First-principles data

* gas-phase dissociation GeMeF⁻ → GeMe + F⁻: ωB97M-V//ωB97X-D3(BJ) (remark: not checked against measurements) dissociation energy at 0 K 2.70 eV
* InI2⁺ → I⁺ + InI in the gas phase: ωB97M-V//ωB97X-D3(BJ) (remark: not checked against measurements) dissociation energy at 0 K 3.86 eV
* gas-phase bond cleavage in NiCl(NH2)⁻ yielding Ni(NH2) + Cl⁻: ωB97M-V//ωB97X-D3(BJ) (remark: not checked against measurements) dissociation energy at 0 K 2.64 eV
* gas-phase dissociation InMe(OiPr)⁺ → In(OiPr)⁺ + CH3: ωB97M-V//ωB97X-D3(BJ) (remark: not checked against measurements) dissociation energy at 0 K 2.51 eV
* the gas-phase dissociation TaOCl3⁻ → TaOCl2 + Cl⁻: ωB97M-V//ωB97X-D3(BJ) (remark: not checked against measurements) dissociation energy at 0 K 2.93 eV
* gas-phase dissociation LaCl2(NHMe)⁻ → LaCl(NHMe) + Cl⁻: ωB97M-V//ωB97X-D3(BJ) (remark: not checked against measurements) dissociation energy at 0 K 2.73 eV
* the gas-phase dissociation InMe2(PH3)⁻ (in loosely held pieces) → InMe(PH3) + CH3⁻: ωB97M-V//ωB97X-D3(BJ) (remark: not checked against measurements) dissociation energy at 0 K 2.28 eV
* CI4⁻(g) → CI3⁻(g) + I(g): ωB97M-V//ωB97X-D3(BJ) (remark: not checked against measurements) dissociation energy at 0 K 1.24 eV